DFT-r2SCAN predicts that an In atom (bonded to 5 O; 2.87 Å from the defect) at interstitial H (charge +1; as a hydroxyl; nearest metals Ga at 2.5 Å, In at 2.6 Å, In at 2.7 Å, In at 2.9 Å and Ga at 2.9 Å) in amorphous InGaZnO4 (a-InGaZnO4) (remark: such values missed their lab check, which had only other elements; a learned potential made the glass; includes a lasting rearrangement of the glass) has a ¹¹⁵In C_Q of -204 MHz and an asymmetry parameter of the nuclear quadrupole interaction of 0.58.